HfTi2Fe2OsAl6 (Cm, #8) was studied in MACE-MPA-0 (machine-learned potential), where its E_f equals -0.34 eV atom⁻¹.

Within r2SCAN meta-GGA, Fe3MnB2 (Fmm2, #42) is found to have an E_f of -0.24 eV atom⁻¹.

Within PET-OMAD-S (machine-learned potential), Cd3PBr2Cl (Pm, #6) is found to have an E_f of -0.65 eV atom⁻¹.

Within rMS-RPBEl, TiIrCo2 (P4/mmm, #123) is found to have an E_f of -0.43 eV atom⁻¹.

Within rev-vdW-DF2, WMo2Al (Ama2, #40) (remark: doubtful: it includes the strain energy of another functional's geometry) is found to have an E_f of -0.16 eV atom⁻¹.

HgRhF6 (R-3, #148) was studied in HSE06 hybrid DFT, where its E_f equals -1.61 eV atom⁻¹.

Within r2SCAN+SOC, Zr3V3N4 (R32, #155) is found to have an E_f of -1.24 eV atom⁻¹.

NaPt3B (P6/mmm, #191) was studied in PET-OMAD-S (machine-learned potential), where its E_f equals -0.42 eV atom⁻¹.